Computed values

According to r2SCAN+U shifted to the HSE06 gap, LiTl$_{2}$CoF$_{6}$ (space group Immm, No. 71) has a refractive index n (λ → ∞) of 1.87, a clamped-ion dielectric permittivity ε(∞) of 3.50, a RI at 589 nm of 2.10, an energy at which direct absorption first reaches 1 per micrometre of 2.15 eV, a calculated excess of the optical onset over the energy gap of 0.18 eV and an energy at which direct absorption first reaches 10 per micrometre of 2.41 eV.
According to r2SCAN+U shifted to the HSE06 gap, CsBaCoF6 (space group Imma) has a refractive index n (λ → ∞) of 1.52, a clamped-ion dielectric permittivity ε(∞) of 2.31, a RI at 589 nm of 1.54, a long-wavelength birefringence of 0.041, an optical birefringence at 589 nm of 0.047 and an Abbe value of 41.